Simulation summary

Calculations on GeHfO4 (F-43m) with PBE+U yield a ν_H of 0.409, a speed of sound (longitudinal, polycrystalline) of 5.917 km s⁻¹, a transverse sound velocity v_t of the polycrystalline aggregate of 2.321 km s⁻¹ and a θ_D from the mean sound velocity of 265.0 K.

Calculations on AuInSi (I4mm) with r2SCAN+rVV10 (remark: doubtful: it includes the strain energy of another functional's geometry) yield a formation energy of 0.27 eV/atom.

Calculations on Ti (P6/mmm) (at 2 GPa) with PBEsol (remark: without LO-TO splitting) yield an ω_max(Γ) of 227 1/cm.

With GFN1-xTB (tight binding), we obtain for MoPtS4 (P-3m1) (+2% axial strain along [0001] at fixed cross-section) a theoretical energy gap of 0.00 eV.

Calculations on GaVC2 (P3m1) (+4.5% uniaxial strain along [0001]) with PBE (remark: doubtful) yield a density of electronic states g(E) within roughly 0.2 eV on either side of the Fermi level of 0.261 states/eV per atom.

Calculations on TiAs (Fm-3m) with r2SCAN+rVV10 yield a volume of 17.2 Å3/atom.

Experiment gives Rh (Fm-3m) a melting point of 2239 K (fcc). Calculations on face-centered cubic Rh with r2SCAN yield a density of electronic states g(E) within roughly 0.2 eV on either side of the Fermi level of 1.264 states/eV per atom, a Fermi velocity averaged over the Fermi surface of 6.303 10⁵ m/s and a melting point of 1923 K.

With PBE, we obtain for ScGa2Al2N5 (P1) a volume of 9.7 Å3/atom.